First-principles data

DFT-PBEsol gives Fe4Si3Zn (Im-3m, #229) a formation energy of -0.42 eV per atom.

DFT-r2SCAN predicts that Ba2CoCuN2 (P2_1/m, #11) has a formation energy of -0.51 eV per atom.

DFT-r2SCAN predicts that LiAg2AsO4 (P-42c) has a formation energy of -1.14 eV per atom.

DFT-r2SCAN predicts that Ga2Ti3 (I4/mmm, #139) has a formation energy of -0.43 eV per atom.

r2SCAN+U predicts that Ni2O5Zn2 (R-3m, #166) has a formation energy of -1.19 eV per atom.

DFT-HSE06 predicts that In2RuO6 (P212121) has a formation energy of -1.13 eV per atom.

r2SCAN+rVV10 gives Ag4NiTe4 (P-3m1, #164) a formation energy of 0.02 eV per atom.

r2SCAN+rVV10 gives BiIn (Pnma, #62) a formation energy of 0.01 eV per atom.

DFT-r2SCAN predicts that Cr2TiCN2 (P-3m1) has a formation energy of -0.89 eV per atom.

r2SCAN+rVV10 gives β-Ga2O3 (C2/m, #12) (no spin) a formation energy of -2.15 eV per atom. Experiment gives Ga2O3 (C2/m) a formation enthalpy of -1083.3 kJ/mol, or -2.2455 eV/atom (298 K).

DFT-r2SCAN gives In2IrO5 (R-3m, #166) a formation energy of -1.23 eV per atom.

r2SCAN+rVV10 predicts that Al4As2Se3 (P42/mcm) has a formation energy of -0.80 eV per atom.

DFT-r2SCAN gives Ca2O7Os2 (P3_121, #152) a formation energy of -2.02 eV per atom.

DFT-HSE06 gives BaO6SrTc2 (P6_3/mmc, #194) a formation energy of -2.22 eV per atom.

r2SCAN+U+rVV10 gives BiCoO6Y (P-1, #2) a formation energy of -1.72 eV per atom.

r2SCAN+rVV10 predicts that Al2FeNiS5 (Cm, #8) has a formation energy of -0.89 eV per atom.

DFT-r2SCAN gives Ba3SnTe (Pnma, #62) a formation energy of -1.23 eV per atom.

r2SCAN+U gives Cu9Mg8Fe3Sb4O27 (P-62m) a formation energy of -1.85 eV per atom.

DFT-r2SCAN gives BaIn2Se6Zr (P2_1/c, #14) a formation energy of -1.31 eV per atom.

DFT-r2SCAN gives Ge9La15O (P6_3mc, #186) a formation energy of -1.03 eV per atom.

DFT-r2SCAN gives NaO6ReSi (P-1, #2) a formation energy of -2.28 eV per atom.

DFT-r2SCAN gives Co3Ni5Sc2 (C2/m, #12) a formation energy of -0.25 eV per atom.

DFT-r2SCAN predicts that PRu2 (Fm-3m, #225) has a formation energy of -0.36 eV per atom.

DFT-r2SCAN predicts that BC2TaZr2 (Cmcm, #63) has a formation energy of -0.91 eV per atom.